the reaction Al(CH3)3Cl* → Al(CH3)2Cl* + CH3* on Al-terminated RuAl(100) was studied in RPBE//rev-vdW-DF2 (remark: this method puts whole depositions too far uphill; an adsorbate has partly split), where its reaction energy with each species adsorbed separately equals -0.45 eV.
Within harmonic transition-state theory on rev-vdW-DF2, CH₃N(CH₃)CH₂CHN(CH₃)CH₃* → CH₃N(CH₃)CH₂CHN(CH₂)CH₃* + H* on the Si-terminated NiSi₂(111) surface (remark: this method missed its lab check on barriers) is found to have a base-10 logarithm of the forward reaction rate constant in s⁻¹ at 200 °C of 3.1, a base-10 logarithm of the forward reaction rate constant in s⁻¹ at 300 °C of 4.8, a base-10 logarithm of the forward reaction rate constant in s⁻¹ at 400 °C of 6.0 and a log10 of the backward rate constant in site⁻¹ s⁻¹ at 300 °C and unit coverages of 5.3.
RuO4 adsorbed on β-Si3N4(0001) with 6.0 F and 6.0 NH per nm² (coverage 0.67 per nm², intact) was studied in RPBE-D3//r²SCAN+rVV10 (remark: not checked against measurements; the gap nearly closes, so it's sensitive to the cell and method), where its Ead (negative values indicate attraction to the surface) equals -0.41 eV.
An O atom (bonded to 2 In and 2 Ga; 3.48 Å from the defect) at interstitial H (charge +1; as a hydroxyl; nearest metals Ga at 2.4 Å, In at 2.4 Å, Ga at 2.6 Å, Ga at 2.6 Å and In at 2.8 Å) in amorphous indium-gallium oxide (2:1 In:Ga) was studied in r²SCAN (remark: such values missed their lab check; a learned potential made the glass; includes a lasting rearrangement of the glass), where its NQCC C_Q for ¹⁷O equals 2.39 MHz and its η (EFG) equals 0.72.
A C atom (bonded to 3 H and C; 3.6 Å above the adsorbate-free surface's top heavy atom) of intact adsorbed AlEt3 on bare NiSi(010), in the setting Pnma, whose b is the shortest axis (coverage 0.89 per nm²) was studied in r²SCAN+rVV10 (remark: the thin slab distorts; the surface is metastable, as it has a lower form; at best metastable, as a reacted form is lower), where its internuclear distance of the carbon-hydrogen bond equals 1.09 Å and its C–C bond length equals 1.53 Å.
Within LAK on r²SCAN geometries, an O atom (bonded to 3 In and 1 Zn at 2.02 to 2.25 Å) in In-Ga-Zn oxide (amorphous, 4:2:3 metal atomic ratio) (undefected host, quenched structure no. 4) (remark: such values missed their lab check; a learned potential made the glass) is found to have a NQCC C_Q for ¹⁷O of 1.61 MHz.
Interstitial Ru in wurtzite GaN (P63mc) (net spin 1 μB at charge +1 and 0 μB at charge 0, in a metastable form at charge 0) was studied in HISS (remark: one charge is never the lowest (negative U); a lower electronic state was found; the carrier changes its orbital on the way; such barriers missed their lab check, and real ones can be far lower), where its Eb,n (classical, CC diagram, q = +1 before capture) equals 0.29 eV, its Marcus-theory energy barrier to electron capture, initial charge +1 equals 0.21 eV and its Eb (Marcus), hole capture, q = 0 equals 1.20 eV.
Within r²SCAN molecular dynamics, one impact of a neutral 25 eV Ar atom on HfO₂(1̄11) (monoclinic, fluorinated, 18.3 F/nm²) (incident along the normal, aimed at a point 0.1 Å from the middle of the widest gap between the top atoms, on a line that passes 1.73 Å from F 1.0 Å above the top and 1.85 Å from F 0.3 Å above the top, slab at 0 K, depths below the host's highest atom, negative above it) (remark: one trajectory, not a mean) is found to have an increase in potential energy at t = 132.7 fs of 9.41 eV and an increase in potential energy at t = 174.6 fs of 7.56 eV.
Within r²SCAN+rVV10, a polar Pca2_1 Hf₀.₅Zr₀.₅O₂(001) slab between the (111) faces of two platinum electrodes shorted together (8 cation planes thick, ordered alloy, fcc Pt strained to fit the film, abrupt single-domain model, polarization counted from cubic fluorite, polarized from bottom to top, with one O moved from the film's outermost layer into the electrode at the top interface, one per 53 Å², neutral cell, planes counted from the interface that the polarization points away from) (remark: not checked against measurements; the electrode is strained by up to 5.7%) is found to have an average Bader charge of the cations in cation plane 7 of 2.67 e and an average Bader charge of the cations in cation plane 8 of 2.44 e.
The band of the O-H stretch of weakly hydrogen-bonded OH bonded to Si (2 modes per cell) at the reacting site after the step O-H* + SiPh(OMe)3 → O-SiPh(OMe)2* + MeOH on hydroxylated (101) face of α-cristobalite SiO₂ with 4.9 OH nm⁻² present as single silanols (computational cell 1.6 nm² in area) was studied in rev-vdW-DF2 (remark: the product may have lower forms), where its mean bond distance of the stretching bonds equals 0.978 Å.
Within ωB97M-V//ωB97X-D3(BJ), gaseous ZnEt(OH) (name: ethyl(hydroxo)zinc) is found to have a C(2p) character of the hole left by vertical ionisation of 58 %, an O(2p) character of the hole left by vertical ionisation of 17 %, a H(1s) character of the hole left by vertical ionisation of 11 %, a Zn(4s) character of the hole left by vertical ionisation of 9 % and a root-mean-square (RMS) radius of the orbital from which the electron is removed in vertical ionization of 1.9 Å.
the gas-phase dissociation InH2(OEt) → InH(OEt) + H was studied in B2GP-PLYP-D3(BJ)//ωB97X-D3(BJ) (remark: not checked against measurements), where its bond dissociation energy D_0 equals 2.84 eV.
Within HSE06, the vacancy–Mg complex (V_Zn–Mg_Zn) in ZnO (charge 0, spin 1, about C1 symmetry, nucleus: Zn with 4 O at 1.93 to 2.01 Å, 2.01 Å from the atom with the most spin) (remark: the isotropic part lacks core polarization) is found to have a ⁶⁷Zn Fermi contact parameter a of -9.09 MHz and a ⁶⁷Zn anisotropic hyperfine constant b (A∥ = a + 2b) of 1.10 MHz.
Within PBEsol, a single Ru adatom on Mo(110) under 1.5% of biaxial compression (remark: the same calculation in r2SCAN+rVV10 missed its lab check on metal adatoms) is found to have an energy of adsorption from the free atom (negative for stable adsorption) of -7.192 eV.
An O atom (bonded to 1 In, 1 Ga and 2 Zn; 2.74 Å from the defect) at an O vacancy (charge +2; the missing O was bonded to 2 In and 2 Ga; nearest metals Ga at 2.2 Å, In at 2.3 Å, Ga at 2.3 Å, In at 2.7 Å and Zn at 3.0 Å) in glassy InGaZnO₄ was studied in HSE06 on r²SCAN geometries (remark: such values missed their lab check; a learned potential made the glass; includes a lasting rearrangement of the glass), where its NQCC C_Q for ¹⁷O equals -3.00 MHz.
Within ωB97M-V//ωB97X-D3(BJ), the gas-phase ion-pair formation e⁻ + GaMeI2 → GaI2⁻ + CH3⁺ + e⁻ (remark: not checked against measurements) is found to have a thermochemical threshold Eth(0 K) of 9.50 eV.
Interstitial chromium at an extrinsic stacking fault (ESF) on the (111) plane of Si (Fd3̄m, No. 227) (charge state +1) was studied in r²SCAN, where its magnetic moment of Cr (on the lowest site in or beside the fault) equals 3.52 μB and its m_Cr away from the fault (bulk-like site) equals 3.51 μB.
The ligand transfer F* + AlCl(CH3)2 → Cl* + AlF(CH3)2, which hands Cl to a top Zr atom (originally bonded to 5 F and 3 O) on ZrO₂(1̄11) (monoclinic, fluorinated surface, 18.0 F/nm²) (periodic surface cell, 1.33 nm² in area) was studied in ωB97M-V//r²SCAN+rVV10 (remark: not checked against measurements; the starting site has a lower form; the surface is metastable, as it has a lower form), where its E_ads of the reactant prior to reaction (more negative = stronger binding) equals -1.49 eV, its ΔE from separated reactants to adsorbed products, prior to desorption equals -1.45 eV and its net reaction energy including product desorption, relative to the separated reactants, for the lowest-energy surface form found equals 0.18 eV.
Within B3LYP-D4/C-PCM with no outer waters, [Cu(C₃H₅NO₂S)(H₂O)]⁻(aq) (distorted T-shaped, singlet, ligand bound by 1 amine N and 1 thiol S; ligand, in any protonation state: L-cysteinate) is found to have a maximum harmonic frequency ω_max of 3826 cm-1.
The ligand transfer F* + HCl → Cl* + HF, which hands Cl to a top Al atom (originally bonded to 3 O and 3 F) on F-terminated α-Al₂O₃(0001) (15.3 F/nm²) (periodic surface cell, 1.37 nm² in area) was studied in transition-state theory on r²SCAN+rVV10 (remark: this method missed its lab check on barriers; a lower path may exist), where its log10 of the rate per vacant site in s⁻¹ for barrier crossing from the gas phase, 1 Torr and 150 °C equals -36.1, its log10 of the rate per vacant site in s⁻¹ for barrier crossing from the gas phase, 1 Torr and 250 °C equals -28.7, its log10 of the rate per vacant site in s⁻¹ for barrier crossing from the gas phase, 1 Torr and 350 °C equals -23.7 and its log10 of the unimolecular rate constant in s⁻¹ at 150 °C, adsorbed state to transition state equals -28.9.
Within r²SCAN (VASP), Zn_In at the ISF on the (111) plane in InAs (F4̄3m, No. 216) (charge state -1) (remark: not checked against measurements; uncertain by about 0.005 eV from the potential step across the fault) is found to have a dopant segregation energy at the site closest to the fault plane, taken from the side of the polar fault with the lower dopant energy, negative values meaning segregation is favored of 0.045 eV and a dopant segregation energy at the most favorable site near the fault, taken from the side of the polar fault with the lower dopant energy, negative values meaning segregation is favored of 0.022 eV.
Within transition-state theory on rev-vdW-DF2//r²SCAN+rVV10, the reaction OctPO3H2 → C8H18O3P* + H* (by O-H scission, with the H going to the surface's N; OctPO3H2 = octylphosphonic acid) on bare TiN(100) (1.78 nm² cell, gas at 10 Pa) (remark: this method missed its lab check on sticking probabilities; crowded by its periodic images; no saddle was found; the adsorbed molecule has all but reacted) is found to have a log₁₀ of the forward reaction rate per surface site (s⁻¹) at 250 °C, back reaction ignored of 4.2.
the reaction 4 TiAl(s) + AlCl3(g) → 5/2 TiAl2(s) + 3/2 TiCl2(s) was studied in RPBE//rev-vdW-DF2 (remark: this method missed its lab check, putting depositions too far uphill), where its ΔEel for the reaction equals -0.63 eV, its Gibbs reaction energy at 200 °C, all gases at 1 bar each equals 0.55 eV, its Gibbs reaction energy at 300 °C, all gases at 1 bar each equals 0.78 eV and its Gibbs reaction energy at 400 °C, all gases at 1 bar each equals 1.00 eV.
Within r²SCAN, vacancy-mediated Zn diffusion in HfN (Fm3̄m, No. 225) (on the Hf sublattice, in a pair with one Hf vacancy) is found to have a Q_Bader(Zn), lowest-energy state of 1.16 e, a local magnetic moment on Zn in the most stable configuration of 0.0 μB, a defect relaxation volume in the ground state of -4.7 Å3 and a minimum Zn-N distance in the ground state of 2.12 Å.
the gas-phase dissociative electron attachment e⁻ + Si(OH)(OtBu) → Si(OH)⁻ + OtBu was studied in B2GP-PLYP-D3(BJ)//ωB97X-D3(BJ) (remark: not checked against measurements), where its thermochemical threshold Eth(0 K) equals 4.55 eV.
Within rev-vdW-DF2, the surface step Al(CH₃)₂Cl* + TiCl₄* → Al(CH₃)₂Cl₂* + TiCl₃* on the aluminum-terminated (110) face of Al₃Ti (remark: this method puts whole depositions too far uphill; an adsorbate has partly split) is found to have a reaction energy with each species adsorbed separately of 0.28 eV.
Within optB88-vdW//rev-vdW-DF2, an adlayer of RuCp on Ru(10-15) (slab area 1.35 × 10⁻¹⁴ cm² per cell) (remark: not checked against measurements) is found to have a mean reaction energy per adsorbate for forming the adlayer from Ru(s), CH₄(g) and H₂(g), at 0.7 nm⁻² of 3.85 eV, a mean reaction energy per adsorbate for forming the adlayer from Ru(s), CH₄(g) and H₂(g), at 1.5 nm⁻² of 3.98 eV, a mean reaction energy per adsorbate for forming the adlayer from Ru(s), CH₄(g) and H₂(g), at 2.2 nm⁻² of 4.03 eV, a mean reaction energy per adsorbate for forming the adlayer from Ru(s), CH₄(g) and H₂(g), at 3.0 nm⁻² of 4.10 eV and a mean reaction energy per adsorbate for forming the adlayer from Ru(s), CH₄(g) and H₂(g), at 4.4 nm⁻² of 5.10 eV.
Within r²SCAN, polar orthorhombic (Pca21) ZrO2 with Y on 6.25% of the cation sites and compensating vacancies on 1.56% of the O sites ((111) film at -2% biaxial strain, one quasi-random Zr30Y2O63 cell, single domain, axis 1 the long one and 3 along the polarization as counted from fluorite) (remark: not checked against measurements) is found to have an elastic constant C11 of 381 GPa, an elastic constant C22 of 388 GPa, an elastic constant C33 of 384 GPa, an elastic constant C23 of 135 GPa, an elastic constant C13 of 130 GPa and an elastic constant C12 of 164 GPa.
Within PBEsol, Pca2₁ ZrO₂ with 12.5% Al on cation sites and compensating vacancies on 3.12% of O sites, dopants filling adjacent cation planes perpendicular to the b axis in turn (mechanically free, Zr₂₈Al₄O₆₂ cell, monodomain, long axis as 1, polarization as 3, sign of P taken from the fluorite reference) (remark: not checked against measurements; the polar phase is strongly distorted) is found to have a d33 of -2.3 pm/V, a d31 of 3.1 pm/V, a d32 of -2.0 pm/V, a d15 of -1.0 pm/V, a d24 of 25.1 pm/V and an effective thin-film piezoelectric constant d33,f, clamped in plane, along c of -2.15 pm/V.
Within transition-state theory on r²SCAN+rVV10, the reaction Si3H8(g) + H* → SiH3* + Si2H6(g) (exchange with a surface group; the molecule's Si atom gives one of its own H atoms to the leaving group, and takes the surface's) at a surface Ge atom next to Si on Si(001)-2x1:H (slab model with a 2.36 nm² lateral cell) (remark: not checked against measurements) is found to have a log10 of the rate coefficient in s⁻¹ for crossing the barrier out of the adsorbed state at 800 °C of 4.5 and a log10 of the rate coefficient in s⁻¹ for crossing the barrier out of the adsorbed state at 1000 °C of 5.8.
An interstitial Si atom (Siᵢ) in zincblende AlP (F4̄3m, No. 216) was studied in G0W0@r²SCAN + r²SCAN relaxation energies (remark: a lower state may be missing; a charge may not be stable; not converged with the cell's size; not checked against measurements), where its (+2/+1) charge transition level above the VBM equals 1.55 eV and its (+1/0) charge transition level above the VBM equals 1.74 eV.
Within ωB97M-V without VV10//ωB97X-D3(BJ), gaseous Mo(SiH3)F5 (name: pentafluoro(silyl)molybdenum) (remark: not checked against measurements) is found to have a static electronic polarizability (αxx + αyy + αzz)/3 of 11.4 Å3.